DFT results

compound & symmetry & system & functional & remark & result \\
\hline
monoclinic ZrO2 & P21/c & Co on Zr's site, charge +1, spin 2, about C1 symmetry, nucleus: O with 1 Co at 1.73 Å and 2 Zr at 2.25 to 2.26 Å, 1.73 Å from the atom with the most spin & PBEsol on HSE06 geometries & a lower, rearranged state exists; the ground state is unsure; another electronic state than HSE06's & isotropic hyperfine parameter a for ¹⁷O -6.42 MHz; anisotropic ¹⁷O hyperfine coupling constant b (A∥ = a + 2b) -7.97 MHz; ¹⁷O nuclear quadrupole coupling e²Qq/h -2.99 MHz; ∫(ρ↑ − ρ↓) dV over the atom's Voronoi cell 0.419 electrons \\
monoclinic HfO2 & P21/c & Sn on Hf's site next to Ta on Hf's site, charge 0, spin 1/2, about C1 symmetry, nucleus: O with 3 Hf at 2.10 to 2.21 Å and 1 Sn at 2.36 Å, 2.36 Å from the atom with the most spin & HSE06 & this charge is never the stable one & isotropic hyperfine parameter a for ¹⁷O -65.9 MHz; anisotropic ¹⁷O hyperfine coupling constant b (A∥ = a + 2b) -7.12 MHz; ¹⁷O nuclear quadrupole coupling e²Qq/h -1.40 MHz; electric field gradient asymmetry parameter 0.21; ∫(ρ↑ − ρ↓) dV over the atom's Voronoi cell 0.061 electrons; net s-electron spin within the atom's projector augmented-wave sphere 0.007 electrons \\
corundum (Al2O3) & - & iridium incorporated on the aluminum sublattice, charge -3, spin 1/2, about C1 symmetry, nucleus: O with 4 Al at 1.79 to 2.08 Å, 2.84 Å from the atom with the most spin & PBEsol on HSE06 geometries & this charge is never the stable one & isotropic hyperfine parameter a for ¹⁷O -7.30 MHz; anisotropic ¹⁷O hyperfine coupling constant b (A∥ = a + 2b) -2.14 MHz; ¹⁷O nuclear quadrupole coupling e²Qq/h 2.63 MHz; ∫(ρ↑ − ρ↓) dV over the atom's Voronoi cell 0.011 electrons \\
β-Ga2O3 & C2/m & Se on O's site, charge +1, spin 1/2, on the O site with 3 Ga at a mean 1.91 Å, about C1 symmetry, nucleus: O with 3 Ga at 1.85 to 1.93 Å, 3.26 Å from the atom with the most spin & HSE06 & this charge is never the stable one & isotropic hyperfine parameter a for ¹⁷O -16.1 MHz; anisotropic ¹⁷O hyperfine coupling constant b (A∥ = a + 2b) -5.36 MHz; ¹⁷O nuclear quadrupole coupling e²Qq/h 6.89 MHz; electric field gradient asymmetry parameter 0.15; ∫(ρ↑ − ρ↓) dV over the atom's Voronoi cell 0.035 electrons; net s-electron spin within the atom's projector augmented-wave sphere 0.002 electrons \\